Computed values

Calculations on RbAu3S2 in P-3m1, trigonal with SevenNet-0 (machine-learned potential) yield a G_VRH of 1.84 GPa, a Hill-averaged Young's modulus of 5.15 GPa, a stiffness matrix element C11 of 9.25 GPa, a stiffness matrix element C12 of 6.99 GPa, a stiffness matrix element C13 of 8.06 GPa and a stiffness matrix element C33 of 17.77 GPa.